Simulation summary

Task: estimate the r2SCAN meta-GGA result for a-SnO2:H_i (remark: a learned potential made the glass; not checked against measurements; the RPA puts such levels lower in energy; some of its traps are shallow in r2SCAN, and may ionise in a larger cell).
Answer: spread (σ) between samples of the ε(+1/-1) level, each charge at its own most stable site 0.08 eV

Q: What does HISS give for hydrogen interstitial (H_i) in amorphous In-Sn oxide with In:Sn = 5:1 (remark: a learned potential made the glass; not checked against measurements)?
A: The between-sample standard deviation of the +1/-1 thermodynamic transition level, with each charge state at its energetically most favorable site and the -1 state restricted to the hydride is 0.13 eV.

Task: estimate the DD-PBE0 result for a-In-Si-Zn-O (In:Si:Zn = 3:1:2) containing an H_i defect (remark: a learned potential made the glass; not checked against measurements; some of its traps are shallow in r2SCAN, and may ionise in a larger cell).
Answer: spread (σ) between samples of the ε(+1/-1) level, each charge at its own most stable site 0.17 eV